First-principles data

formula, case, functional, remark, formation energy at charge -1 [eV]
O_i in low-density a-InGaZnO4 (ρ = 5.24 g/cm³), "at a site where it rests at charge 0 as a peroxide ion, with O bonded to Ga at 1.87 Å, Zn at 2.11 Å, and O bonded to Ga at 1.91 Å, In at 2.54 Å, Fermi level at the conduction band minimum, against ½O2", HISS, "a learned potential made the glass; not checked against measurements, and a related check on crystals missed; a single hole may be bound too weakly; one site in one model; a lower form of another sort isn't counted", 0.12